Simulation summary

formula  system  theory  remark  quadrupole coupling C_Q of ⁷¹Ga [MHz]
amorphous InGaZnO4 of low density (4.75 g/cm³)  Ga atom (bonded to 5 O at 1.85 to 2.06 Å), defect-free, quenched sample 7  HSE06 on r²SCAN geometries  such values missed their lab check; a learned potential made the glass  8.4